DFT results

the gas-phase dissociative electron attachment e⁻ + FeF(CO)4 → Fe(CO)4 + F⁻ by PBE0-D3(BJ)//ωB97X-D3(BJ) (remark: not checked against measurements; a ground state's spin is unsure) → thermodynamic threshold (T = 0 K) 0.43 eV
BH2N(C(CH3)(NCH(CH3)2))(CH(CH3)2) adsorbed on Co(0001) by rev-vdW-DF2 → change in zero-point energy upon adsorption -0.03 eV, q_Bader(ads) -0.36 e, ΔΦ (after minus before adsorption) at one adsorbate per 1.33 nm² -1.48 eV, highest unscaled harmonic adsorbate frequency ω_max 3133 1/cm
CaCu5-type LaCu₅, (101̄1) surface orientation, [1̄21̄0] transport direction, no grain boundaries, purely diffuse surface scattering by r2SCAN + a Boltzmann size-effect model (remark: not checked against measurements; its bulk resistivity comes from a calculation that missed its lab check; the phonons aren't converged) → thin-film resistivity at 295 K and 5 nm thickness 48.2 μΩ-cm, thin-film resistivity at 295 K and 10 nm thickness 40.8 μΩ-cm, thin-film resistivity at 295 K and 20 nm thickness 37.0 μΩ-cm
RhSi in Pnma, Co dopant on a Rh site by r2SCAN meta-GGA (remark: it's magnetic in only some functionals) → relaxation volume V_rel calculated with a supercell of 192 lattice sites -3.4 Å3, shortest defect–Si distance 2.36 Å, Bader charge on the Co point-defect atom -0.14 e, Co defect site moment along the supercell's total magnetic moment 0.90 Bohr magnetons
clean Pt(111), reaction Hf(NMe2)4 → C8H23HfN4* + H* (by C-H scission; Hf(NMe2)4 = tetrakis(dimethylamido)hafnium) at a full inhibitor layer of 3-hexyne (bound by hexyne → C6H9* + ½ H2; 3.0 per nm²), less one molecule per cell,, 1.67 nm² surface unit cell, gas-phase pressure of 10 Pa by transition-state theory on rev-vdW-DF2//r2SCAN+rVV10 (remark: not checked against measurements; with estimated vibrations) → activation energy for reaction out of the adsorbed state from the Arrhenius equation at 250 °C 0.40 eV, log10 of the forward rate constant from the adsorbed state (s⁻¹) at 250 °C 5.4, log10 of the backward rate constant (s⁻¹) at 250 °C 8.1, log10 of the reaction probability at 250 °C -6.2
gas-phase reaction AsEt3 + HF → AsEt2F + C2H6 by PBE0-D3(BJ) → absolute value of the TS imaginary frequency 761 1/cm, r‡(F···H), breaking 1.367 Å, r‡(As···C), breaking 2.452 Å, forming C-H bond length in the transition state 1.240 Å, forming As-F bond length in the transition state 2.230 Å
beta-Si₃N₄, complex of a Ge dopant on a Si site and an O interstitial, charge -1, spin 1/2, about C1 symmetry, nucleus: Ge with 4 N at 1.82 to 1.83 Å, part of the defect, 2.71 Å from the atom with the most spin by HSE06 hybrid DFT (remark: this charge is never the stable one; the isotropic part lacks core polarization) → isotropic hyperfine coupling A_iso of the ⁷³Ge nucleus 0.22 MHz, uniaxial part (A∥ − A_iso)/2 of the Ge-73 hyperfine tensor -0.16 MHz
gas-phase dissociation BiMe2⁻ → BiMe⁻ + CH3 by ωB97M-V//ωB97X-D3(BJ) (remark: not checked against measurements) → E_diss at 0 K 1.64 eV